First-principles data

NH adsorbed on W(110), 1.14 nm² cell
functional: rev-vdW-DF2
remark: the surface itself rearranges; a forced packing, past saturation
adsorbate formation energy averaged over the layer, 14.9 nm⁻², with chemical potentials set by NH3(g) and H2(g): -1.04 eV
adsorbate formation energy averaged over the layer, 15.8 nm⁻², with chemical potentials set by NH3(g) and H2(g): -0.83 eV

Mo (bcc) sigma-5 (310)[001] symmetric tilt boundary containing Si, one solute atom per 0.78 nm²
functional: RPBE
remark: the same calculation in r2SCAN missed its lab check
solute binding energy at the most stable site relative to a substitutional site in bulk Mo, negative if bound: -0.53 eV

clean copper (111) surface, reaction [C5H4N]* + Ru(tmm)(CO)3 → [C5H4N]Ru(tmm)(CO)2* + CO (Ru(tmm)(CO)3 = tricarbonyl(trimethylenemethane)ruthenium) at a full inhibitor layer of pyridine (bound by pyridine → C5H4N* + ½ H2; 4.7 per nm²), 1.48 nm² cell, gas at 10 Pa
functional: transition-state theory on r²SCAN+rVV10
remark: not checked against measurements; from a constrained structure, not a true saddle; with estimated vibrations
Arrhenius activation energy referenced to the adsorbed state at 250 °C: 3.45 eV
log10 of the pre-exponential factor for the reaction from the adsorbed state in s⁻¹ at 250 °C: 13.0
log10(k/s⁻¹) from the adsorbed state at 250 °C: -20.2
log10 of the reaction probability per surface collision at 250 °C: -34.1

gaseous FeCl, name: iron monochloride
functional: r²SCAN-D4//ωB97X-D3(BJ)
remark: not checked against measurements; a ground state's spin is unsure
IE_v: 8.14 eV
first adiabatic ionization energy: 7.98 eV
EA_v: 1.65 eV
electron affinity E(optimized neutral) − E(optimized anion): 1.67 eV

α-quartz SiO2 (space group P3221, no. 154), Cr_{Si}, charge -2, spin 2, about C2 symmetry, nucleus: Si with 4 O at 1.56 to 1.65 Å, 3.11 Å from the atom with the most spin, mean of 2 alike
functional: HSE06
local spin population from Voronoi analysis: 0.005 electrons
integrated p spin density inside the atomic PAW sphere: 0.001 electrons
d-orbital spin population in the atom's PAW sphere: 0.002 electrons

isolated neutral Kr–Mo diatomic system, lowest electronic state found, relative to the separate atoms
functional: scalar-relativistic r²SCAN
remark: not checked against measurements
interatomic potential at 2.2 Å: 2.295 eV
interatomic potential at 2.4 Å: 1.140 eV
interatomic potential at 2.6 Å: 0.574 eV
interatomic potential at 2.8 Å: 0.290 eV
interatomic potential at 3 Å: 0.143 eV
interatomic potential at 3.25 Å: 0.052 eV

wurtzite AlN with Ca on 25% of the cation sites and Ti on 25% of the cation sites, stress-free, one quasi-random Al24Ca12Ti12N48 cell
functional: r2SCAN
remark: the same calculation in r2SCAN+rVV10 missed its lab check
kt2 (electromechanical coupling): 11.3 %

yttrium and scandium co-doped monoclinic HfO2 (P21/c) on 3.12% and 3.12% of cation sites respectively, with 1.56% of O sites vacant for charge compensation, stress-free, one quasi-random Hf30YScO63 cell
functional: LDA
direction-averaged clamped-strain static permittivity: 17.2
minimum principal static dielectric constant (clamped, constant strain): 14.3
intermediate principal static dielectric constant (strain-clamped): 17.9
highest principal component of the static clamped-strain permittivity: 19.4